First-principles data

We ran DFT (r2SCAN) on zinc incorporated on the aluminum sublattice paired with nitrogen incorporated on the oxygen sublattice (Zn(Al)–N(O)) in alpha-Al₂O₃ (space group R3̄c, no. 167) (most stable geometry for each charge state) (remark: the supercell may bias an open shell's anisotropy; not checked against measurements) and found that its formation energy sensitivity to equibiaxial tensile strain in the (001) plane for the defect with charge 0, ∂E_form/∂ε is -172 meV/%, its lowest slope of formation energy vs. tensile strain among defect orientations, uniaxial stress along [100], charge 0 is -92 meV/% and its strain derivative of the defect formation energy for uniaxial stress along [100] (tensile strain positive), charge state 0, maximum over defect orientations is -44 meV/%. When vanadium (V, which isn't a vacancy) on Al's site in rhombohedral LaAlO3 (space group R-3c) (in its lowest form at each charge) is calculated with DD-r²SCAN (remark: rough, as the host's stress is far from linear; the supercell may bias an open shell's anisotropy; not checked against measurements), the formation energy sensitivity to equibiaxial tensile strain in the (001) plane for the defect with charge 0, ∂E_form/∂ε is -156 meV/%, the lowest slope of formation energy vs. tensile strain among defect orientations, uniaxial stress along [100], charge 0 is -37 meV/% and the strain derivative of the defect formation energy for uniaxial stress along [100] (tensile strain positive), charge state 0, maximum over defect orientations is -36 meV/%.